{"compound": "FeTiTaO6", "space_group": "P42nm, #102", "method": "r2SCAN+U", "net moment [μB/atom]": 0.00}
{"compound": "Sm3TiSb5", "space_group": "P63/mcm", "method": "PBEsol", "remark": "4f moments left out", "net moment [μB/atom]": 0.00}
{"compound": "Sb2O(SO4)(TeO3)", "space_group": "P-1, #2", "method": "r2SCAN", "energy of formation [eV/atom]": -1.36}
{"compound": "ZrNbGa(10-10) slab", "space_group": "P63/mmc, #194", "method": "r2SCAN", "surface energy [J/m2]": 2.13}
{"compound": "K2TeSe3", "space_group": "P21/c", "method": "strained cells' levels (r2SCAN, without spin-orbit coupling)", "electrons' deformation potential [eV]": 1.3}
{"compound": "dysprosium", "space_group": "P63/mmc, #194", "method": "optB86b-vdW", "energy of formation [eV/atom]": -0.01}
{"compound": "Ag2CdGeS4", "space_group": "I-4, #82", "method": "r2SCAN", "net moment [μB/atom]": 0.00}
{"compound": "NaSn3Te4", "space_group": "Cmmm, #65", "method": "r2SCAN+rVV10", "energy of formation [eV/atom]": -0.43}
{"compound": "Mo2As3P", "space_group": "Cm, #8", "method": "PBEsol", "energy of formation [eV/atom]": -0.39}
{"compound": "BiIn4Te3", "space_group": "Pm-3m, #221", "method": "r2SCAN+rVV10", "energy of formation [eV/atom]": -0.31}
{"compound": "TaNbO4", "space_group": "C2/m, #12", "method": "the RPA on the rivals' mixture (on r2SCAN's orbitals)", "energy above the rivals' mixture by the RPA [meV per atom]": 64}
{"compound": "CdAl12O19", "space_group": "P63/mmc, #194", "system": "gap: HSE06, wavelength: 589, thickness: 500", "method": "r2SCAN+rVV10 with independent particles and HSE06's gap, at long wavelengths", "long-wave refractive index by independent particles": 1.75, "long-wave birefringence by independent particles": 0.006}
{"compound": "Pb2SeS", "space_group": "R-3m, #166", "method": "r2SCAN+rVV10", "energy of formation [eV/atom]": -0.67}
{"compound": "BaMo3O10", "space_group": "P21/c", "method": "r2SCAN+U, of the electrons alone, at long wavelengths", "birefringence": 0.256, "refractive index": 2.085}
{"compound": "Li11TiP5", "space_group": "Cm, #8", "method": "r2SCAN", "bulk modulus [GPa]": 40}
{"compound": "KSc3Se4", "space_group": "P63/mmc, #194", "method": "r2SCAN", "theoretical band gap [eV]": 0.00}
{"compound": "NbGe2", "space_group": "P6222", "measured": "density 8.295 g/cm³ (CrSi2 type, X-ray density)", "method": "r2SCAN", "density [g/cm³]": 8.15, "energy above competing phases [meV/atom]": -35, "cohesive energy [eV/atom]": 5.05, "states at Fermi level [per eV per atom]": 0.46}
{"compound": "Pd6Cu7", "space_group": "P63/mmc", "method": "r2SCAN", "net moment [μB/atom]": 0.00}
{"compound": "BaAg", "space_group": "Pnma, #62", "measured": "density 5.68 g/cm³ (FeB type, X-ray diffraction)", "method": "r2SCAN+rVV10", "density [g/cm³]": 5.81, "energy above competing phases [meV/atom]": -22, "cohesive energy [eV/atom]": 2.94, "states at Fermi level [per eV per atom]": 0.63}
{"compound": "Ca3CdO4", "space_group": "Cmmm, #65", "method": "r2SCAN0", "energy of formation [eV/atom]": -2.73}
{"compound": "YCrO4F", "space_group": "C2/m, #12", "method": "r2SCAN", "volume [Å³/atom]": 14.9}
{"compound": "Sr3Ga2O6", "space_group": "Pbcn, #60", "method": "r2SCAN", "bulk modulus [GPa]": 75}
{"compound": "Ca5Sb2Te2", "space_group": "Cmce", "method": "r2SCAN", "lattice thermal conductivity along a at 300 K by the Boltzmann equation in r2SCAN [W/(m K)]": 1.00, "lattice thermal conductivity along b at 300 K by the Boltzmann equation in r2SCAN [W/(m K)]": 0.83, "lattice thermal conductivity along c at 300 K by the Boltzmann equation in r2SCAN [W/(m K)]": 0.98, "free path beyond which half of the heat is carried at 300 K by the Boltzmann equation in r2SCAN [nm]": 13.0, "mean lattice thermal conductivity with one isotope of each element at 300 K by the Boltzmann equation in r2SCAN [W/(m K)]": 0.94, "share of the heat-carrying phonons' scattering that is by four-phonon collisions at 300 K by the Boltzmann equation in r2SCAN [%]": 11.0}
{"compound": "YCrTeO6", "space_group": "P-31c, #163", "method": "r2SCAN", "volume [Å³/atom]": 12.3}